Calculated properties

At the r2SCAN level, Ta3W2Rh [P4/mmm] shows an occupation n_5d per Ta atom of 3.9, a band center ε_5d − E_F of occupied Ta states of -2.74 eV, an occupation n_5d per W atom of 5.1, a band center ε_5d − E_F of occupied W states of -2.36 eV, an occupation n_4d per Rh atom of 8.2 and a band center ε_4d − E_F of occupied Rh states of -3.56 eV.